## half-Heusler YAuSn (space group F-43m)
HSE06 results
calculated minimum direct band gap: 1.45 eV
calculated band gap with SOC: 0.00 eV

## BaTa4O6 (space group P4/mmm)
r2SCAN results
DOS at the Fermi level: 0.17 per eV per atom